Computed values

A two-dimensional structure of ZrS2I2 (space group P-1) (number of layers: 1) was studied in r2SCAN+D3(BJ), where its calculated direct gap E_g,dir equals 1.799 eV.
Within HSE06, a (110)-oriented surface of zircon-type ScAsO4 (4.8 Å thick layer) is found to have a calculated direct gap E_g,dir of 5.211 eV.
Within LDA (VWN), a two-dimensional structure of HfTeHI (space group R3m) (2 ML) is found to have a calculated direct gap E_g,dir of 0.839 eV.
Within HISS, a two-dimensional structure of AsS2 (space group C2) (number of layers: 1) is found to have a calculated direct gap E_g,dir of 3.962 eV and an orientationally averaged effective hole mass (harmonic average) of 0.622 mₑ.
The (100) surface of Na2CN2 (space group C2/m) (7.1 Å film) was studied in HSE06, where its calculated direct gap E_g,dir equals 3.422 eV.
Within HISS, a (110)-oriented surface of CdSiSb2 (space group I-42d) (9.0 Å thick layer) is found to have a calculated direct gap E_g,dir of 1.050 eV.
NaSnBr3 (space group Cmc21) was studied in HSE06, where its calculated direct gap E_g,dir equals 3.195 eV and its orientationally averaged effective hole mass (harmonic average) equals 1.221 mₑ.
Within r2SCAN+D3(BJ), a two-dimensional structure of RhNbSe2Te2 (space group Pm) (number of layers: 1) is found to have a calculated direct gap E_g,dir of 0.305 eV.
Within LDA, a two-dimensional structure of InGa2TeSe2 (space group Cm) (2 ML) is found to have a calculated direct gap E_g,dir of 0.888 eV.
Within HISS, a (100)-oriented surface of Mg2ZnN2 (space group C2/m) (4.6 Å thick layer) is found to have a calculated direct gap E_g,dir of 1.188 eV.
The (110) surface of SrCaSi (space group F-43m) (12.9 Å film) was studied in GW (G0W0@r2SCAN), where its calculated direct gap E_g,dir equals 1.207 eV.
Within HISS+SOC, the (010) surface of Sn2Ge3Se4Te (space group Cm) (8.2 Å film) is found to have a calculated direct gap E_g,dir of 1.394 eV.
Within HSE06, the (010) surface of Ba2InPbP (space group P21/m) (4.7 Å film) is found to have a calculated direct gap E_g,dir of 0.658 eV.
A (11-20)-oriented surface of InAl3As3Sb (space group P3m1) (6.2 Å thick layer) was studied in PBEsol, where its calculated direct gap E_g,dir equals 0.713 eV.
A (11-20)-oriented surface of YAgOSe (space group R-3m) (9.9 Å thick layer) was studied in HISS, where its calculated direct gap E_g,dir equals 2.252 eV.
Within HSE06, a (311) film of Li2O (about 14 Å thick, with Ag for the outermost Li) is found to have a calculated direct gap E_g,dir of 2.131 eV.
A sheet of Cu2HfSe3 (space group P21/m) (2 layers) was studied in HSE06+D3(BJ), where its calculated direct gap E_g,dir equals 1.185 eV and its orientationally averaged effective hole mass (harmonic average) equals 0.498 mₑ.
Within mTASK, KCl3 (space group P-1) is found to have a calculated direct gap E_g,dir of 3.520 eV.
Within HSE12, a (100)-oriented surface of Cs2PtF4Cl2 (space group I4/mmm) (7.0 Å thick layer) is found to have a calculated direct gap E_g,dir of 4.391 eV.
Within HSEsol, a (11-20)-oriented surface of CsRbLa2O4 (space group P-6m2) (7.4 Å thick layer) is found to have a calculated direct gap E_g,dir of 2.816 eV.
Zn5S4Te (space group I-4) was studied in HSE06, where its calculated direct gap E_g,dir equals 2.867 eV.
A (110)-oriented surface of cubic Cs2NaAlF6 (9.1 Å thick layer) was studied in BEEF-vdW, where its calculated direct gap E_g,dir equals 4.748 eV.
Within HSE06+D3(BJ), a two-dimensional structure of Ga4Se3S (space group C2/m) (2 ML) is found to have a calculated direct gap E_g,dir of 2.529 eV and an orientationally averaged effective hole mass (harmonic average) of 2.990 mₑ.
Within HSE03, a (10-10)-oriented surface of RbAgF2 (space group R-3m) (7.1 Å thick layer) is found to have a calculated direct gap E_g,dir of 3.359 eV.
The (100) surface of Cs2TeCl4Br2 (space group I4/mmm) (11.3 Å film) was studied in N12-SX, where its calculated direct gap E_g,dir equals 3.371 eV.
Within HSE06, a (110)-oriented surface of InAlBi2 (space group I-42d) (7.0 Å thick layer) is found to have a calculated direct gap E_g,dir of 0.793 eV.
Within PBE0@PBE, BiSbSeTe2 (space group Cm) is found to have a calculated direct gap E_g,dir of 1.249 eV.
The (001) surface of LiAlH4 (space group I41/a) (7.8 Å film) was studied in HSEsol, where its calculated direct gap E_g,dir equals 5.330 eV.
Within HSE06, a (010)-oriented surface of Ga4N3As (space group Cm) (8.4 Å thick layer) is found to have a calculated direct gap E_g,dir of 1.498 eV.
TlCl (space group Fm-3m) was studied in PBEsol, where its calculated direct gap E_g,dir equals 2.079 eV. Measurements on TlCl (Pm-3m) find a smallest direct gap of 3.42 eV.
Within HSE06, a (11-20)-oriented surface of CsLiTeCl6 (space group P312) (9.9 Å thick layer) is found to have a calculated direct gap E_g,dir of 2.500 eV.
A (11-20)-oriented surface of KLaS2 (space group R-3m) (6.4 Å thick layer) was studied in HSE12s, where its calculated direct gap E_g,dir equals 2.730 eV.